Task: estimate the RPBE ΔSCF on r2SCAN+rVV10 geometries result for a Ru atom (bonded to 7 C, and to 3 Mo of the surface) of intact adsorbed (2,4-dimethylpentadienyl)(ethylcyclopentadienyl)ruthenium on Mo(110) (clean surface) (coverage = 0.89/nm2) (remark: not checked against measurements; partly dissociated, with a bond stretched by over 18%; less sure for a transition metal in a compound).
Answer: core-level Ru 3d5/2 binding-energy shift (relative to Ru bonded to 10 C in gaseous Ru(EtCp)(dmpd), after adding the adsorbate-free surface's work function) -1.17 eV